DFT results

- clean Rh(111), band of the in-plane vibration of H bonded to three Rh (the higher in wavenumber of 2 such; 2 modes per cell) at the reacting site after the step H2 → H* + H* (H2 dissociates at a bond to H), slab model with a cell area of 1.0 nm²: PBEsol (remark: not checked against measurements; the product may have lower forms) IR band intensity per simulation cell (electric field along the surface normal) 0.1 km/mol
- hydroxylated (101) face of α-cristobalite SiO₂ with 4.9 OH nm⁻² present as single silanols, band of the O-H stretch of hydrogen-bonded OH bonded to Hf and Si (one mode per cell) at the reacting site before the step O-HfBr3* + H → O-HfBr2* + HBr (earlier: HfBr4 binds at O-H and loses Br as HBr), slab model with a cell area of 1.6 nm²: PBEsol (remark: not checked against measurements; rough, from few k-points) total in-plane IR intensity per cell (both components added) 880 km/mol
- hydroxylated α-Al₂O₃(0001) surface with 15.3 bridging OH groups per nm², band of the bend of OH bonded to two Al (the highest in wavenumber of 3 such; 6 modes per cell) at the reacting site before the step O-H* + HfBr4 → O-HfBr3* + HBr, slab model with a cell area of 1.4 nm²: rev-vdW-DF2 (remark: not checked against measurements) IR band intensity per simulation cell (electric field along the surface normal) 49 km/mol
- (2×1)-reconstructed Si(100) surface with each dimer capped by one OH and one H and all OH on the same side of the row, band of the N-C stretch of CH2 bonded to C and N (mixed with the N-C stretch of CH3 bonded to N; the higher in wavenumber of 2 such; 2 modes per cell) at the reacting site after the step O-H* + Hf(NEtMe)4 → O-Hf(NEtMe)3* + HNEtMe, slab model with a cell area of 1.2 nm²: PBEsol (remark: not checked against measurements; the product may have lower forms; rough, from few k-points) total in-plane IR intensity per cell (both components added) 79 km/mol
- hydroxylated m-HfO₂(1̄11) with 2.3 terminal and 2.3 bridging OH groups per nm², band of the Hf-O stretch of O bonded to Hf and Mo (mixed with the Mo-O stretch of O bonded to three Hf and Mo; the higher in wavenumber of 2 such; one mode per cell) at the reacting site after the step O-MoO2Cl* + H2O → O-MoO2(OH)* + HCl (earlier: MoO2Cl2 binds at O-H and loses Cl as HCl), slab model with a cell area of 1.3 nm²: r²SCAN+rVV10 (remark: not checked against measurements; the product may have lower forms) IR band intensity per simulation cell (electric field along the surface normal) 31 km/mol
- clean Ag(111), band of the antisymmetric deformation of CH3 bonded to N (the higher in wavenumber of 2 such; 2 modes per cell) at the reacting site after the step SiMe3(NMe2) → SiMe3* + NMe2*, slab model with a cell area of 1.2 nm²: PBEsol (remark: not checked against measurements; the product may have lower forms) IR band intensity per simulation cell (electric field along the surface normal) 3.2 km/mol
- clean Ru(0001), band of the rock of CH3 bonded to N (the highest in wavenumber of 3 such; one mode per cell) at the reacting site before the step NMe2* → MeN=CH2* + H* (earlier: NMe2 is adsorbed alone), slab model with a cell area of 1.0 nm²: r²SCAN+rVV10 (remark: not checked against measurements) IR band intensity per simulation cell (electric field along the surface normal) 3.6 km/mol
- β-Si₃N₄(0001) with surface densities of 6.0 nm⁻² for NH₂ and 6.0 nm⁻² for NH, band of the antisymmetric Si-N stretch of NH2 bonded to two Si (mixed with the bend of NH bonded to two Si; 2 modes per cell) at the reacting site after the step N-MoF5* + N2H4 → N-MoF4(NHNH2)* + HF (earlier: MoF6 binds at N-H and loses F as HF; one surface proton had also moved), slab model with a cell area of 1.5 nm²: PBEsol (remark: not checked against measurements; the product may have lower forms; less sure, as it couples to atoms that were held; rough, from few k-points) total in-plane IR intensity per cell (both components added) 280 km/mol
- a-InGaZnO₄ (6.9 OH/nm²), band of the bend of OH bonded to Ga and In (the highest in wavenumber of 3 such; one mode per cell) at the reacting site before the step O-H* + AlMe3 → O-AlMe2* + CH4, slab model with a cell area of 1.2 nm²: PBEsol (remark: not checked against measurements; one small patch, and a learned potential made the glass; rough, from few k-points) total in-plane IR intensity per cell (both components added) 130 km/mol
- bare Ge(100), with buckled dimers (p(2×2)), band of the Mo-O stretch of O bonded to Ge and Mo (one mode per cell) at the reacting site before the step MoO2Cl* → MoO2* + Cl* (earlier: MoO2Cl2 dissociates at its bond to Cl), 1.3 nm² cell: r²SCAN+rVV10 (remark: not checked against measurements) IR band intensity per simulation cell (electric field along the surface normal) 0.0 km/mol
- (0001)-oriented hexagonal La₂O₃ with a hydroxylated surface (OH coverage: 10.0 nm⁻²), band of the bend of OH bonded to three La (mixed with the antisymmetric La-O stretch of OH bonded to three La; the 6th highest in wavenumber of 6 such; 6 modes per cell), slab model with a cell area of 1.2 nm²: PBEsol (remark: not checked against measurements; one of several forms of this termination; rough, from few k-points) total in-plane IR intensity per cell (both components added) 670 km/mol
- clean Ir(111), band of the rock of CH3 bonded to C (mixed with the bend of CH bonded to two C and Ir; 3 modes per cell) at the reacting site after the step Pt(MeCp)Me3 → Pt(MeCp)Me2* + Me*, slab model with a cell area of 1.0 nm²: rev-vdW-DF2 (remark: not checked against measurements; other bonds also changed, which the equation doesn't show; the product may have lower forms) IR band intensity per simulation cell (electric field along the surface normal) 0.9 km/mol
- bare Mo(110), band of the antisymmetric deformation of CH3 bonded to In (2 modes per cell) at the reacting site after the step InMe3 → InMe2* + Me*, 1.1 nm² cell: rev-vdW-DF2 (remark: not checked against measurements; the product may have lower forms) IR band intensity per simulation cell (electric field along the surface normal) 0.1 km/mol
- GaAs(110), clean surface, band of the Ga-O stretch of O bonded to Ga and Mo (mixed with the skeletal bend at Mo bonded to As, Cl and two O; skeletal bend at Ga bonded to three As and O; one mode per cell) at the reacting site after the step MoO2Cl2 → MoO2Cl* + Cl*, slab model with a cell area of 1.4 nm²: r²SCAN+rVV10 (remark: not checked against measurements; the product may have lower forms) IR band intensity per simulation cell (electric field along the surface normal) 0.2 km/mol
- clean Si₀.₅Ge₀.₅(001)(2×1), band of the Si-H stretch of SiH2 bonded to C and Si (2 modes per cell) at the reacting site after the step SiH3CH3(g) → SiH2CH3* + H* (at the two atoms of one dimer (bare Si and bare Si)), slab model with a cell area of 2.5 nm²: r²SCAN+rVV10 (remark: not checked against measurements; the product may have lower forms) IR band intensity per simulation cell (electric field along the surface normal) 19 km/mol
- otherwise clean Si0.75Ge0.25(001)-2×1, band of the Si-Cl stretch of Cl bonded to Si (one mode per cell) at the reacting site before the step Cl* + H* → HCl(g) (at the two atoms of one dimer (Si-Cl and Si-H)), 2.4 nm² cell: r²SCAN+rVV10 (remark: not checked against measurements) IR band intensity per simulation cell (electric field along the surface normal) 24 km/mol